r2SCAN+D3(BJ) predicts that Al2B2P3As [P3m1, No. 156] (remark: doubtful: it includes the strain energy of another functional's geometry) has an enthalpy of formation of -0.23 eV/atom.

r2SCAN+rVV10 gives Ti3Ru [Cmcm] an enthalpy of formation of -0.39 eV/atom.

PET-OMat-S+D3(BJ) (machine-learned potential) gives Al3As3Si3SeS2 [P31m, No. 157] an enthalpy of formation of -0.44 eV/atom.

LDA predicts that ZrPtS3Te [P3m1, No. 156] has an enthalpy of formation of -0.89 eV/atom.

LDA gives A15 Nb3Ir an enthalpy of formation of -0.42 eV/atom.

RPA@r2SCAN predicts that SnSTe [P63mc, No. 186] (remark: doubtful: it includes the strain energy of another functional's geometry) has an enthalpy of formation of -0.23 eV/atom.

r2SCAN+D3(BJ)-ATM gives Hg2Mg3S3Te2 [R3m, No. 160] an enthalpy of formation of -0.91 eV/atom.

HSE06 predicts that Ba3Pd3Zn3GaSi2 [Cm, No. 8] has an enthalpy of formation of -0.56 eV/atom.